We ran HISS on a (100)-oriented Zn2NI surface in Pnma (d_slab = 9.5 Å) and found that its calculated Eg^dir is 2.882 eV.
When a neutral Vac_Rb center (13-fold site) in Rb5RhSeO2 in P4/mmm (36 atoms per supercell, pure elements as reference) is calculated with PBEsol, the E_f is 1.42 eV.
We ran HSEsol on a neutral Mg-on-Y antisite in Mg9LaY2 in C2/m (36-atom cell) and found that its density of states within about 0.4 eV of the Fermi energy is 0.625 states/eV per atom.
We ran PBEsol on the (110) surface of RuB2 in Pmmn (4.9 Å film) and found that its surface energy per unit area is 2.47 J m⁻².